Task: estimate the DFT-r2SCAN result for NiCu in P-6m2.
Answer: interband imaginary permittivity ε″ at 0.5 eV 54, interband imaginary permittivity ε″ at 0.75 eV 44, interband imaginary permittivity ε″ at 1 eV 35, interband imaginary permittivity ε″ at 1.25 eV 30, interband imaginary permittivity ε″ at 1.5 eV 28 and interband imaginary permittivity ε″ at 2 eV 21

Task: estimate the DFT-r2SCAN result for TbRhSb in #62.
Answer: interband imaginary permittivity ε″ at 0.5 eV 28, interband imaginary permittivity ε″ at 0.75 eV 15, interband imaginary permittivity ε″ at 1 eV 12, interband imaginary permittivity ε″ at 1.25 eV 17, interband imaginary permittivity ε″ at 1.5 eV 14 and interband imaginary permittivity ε″ at 2 eV 12

Task: estimate the DFT-r2SCAN result for Sr₃MgZn₈ in #160.
Answer: interband imaginary permittivity ε″ at 0.5 eV 131, interband imaginary permittivity ε″ at 0.75 eV 68, interband imaginary permittivity ε″ at 1 eV 47, interband imaginary permittivity ε″ at 1.25 eV 36, interband imaginary permittivity ε″ at 1.5 eV 29 and interband imaginary permittivity ε″ at 2 eV 18

Q: What does DFT-r2SCAN give for Ag2AuIn in I-4m2?
A: The interband imaginary permittivity ε″ at 3 eV is 7.5 and the interband imaginary permittivity ε″ at 5 eV is 3.5.

Q: What does DFT-r2SCAN give for CoGaSn₂Te in #123?
A: The interband imaginary permittivity ε″ at 0.5 eV is 8.4, the interband imaginary permittivity ε″ at 0.75 eV is 7.0, the interband imaginary permittivity ε″ at 1 eV is 8.5, the interband imaginary permittivity ε″ at 1.25 eV is 15, the interband imaginary permittivity ε″ at 1.5 eV is 18 and the interband imaginary permittivity ε″ at 2 eV is 33.

Q: What does DFT-r2SCAN give for LaIr₃Ga₂ in #191?
A: The interband imaginary permittivity ε″ at 0.5 eV is 18, the interband imaginary permittivity ε″ at 0.75 eV is 52, the interband imaginary permittivity ε″ at 1 eV is 47, the interband imaginary permittivity ε″ at 1.25 eV is 39, the interband imaginary permittivity ε″ at 1.5 eV is 19 and the interband imaginary permittivity ε″ at 2 eV is 14.

Task: estimate the DFT-r2SCAN result for Au7As in Fm-3m.
Answer: interband imaginary permittivity ε″ at 3 eV 9.1 and interband imaginary permittivity ε″ at 5 eV 5.3

Q: What does DFT-r2SCAN give for La₂IrAgAl in #11?
A: The interband imaginary permittivity ε″ at 0.5 eV is 79, the interband imaginary permittivity ε″ at 0.75 eV is 59, the interband imaginary permittivity ε″ at 1 eV is 37, the interband imaginary permittivity ε″ at 1.25 eV is 26, the interband imaginary permittivity ε″ at 1.5 eV is 22 and the interband imaginary permittivity ε″ at 2 eV is 16.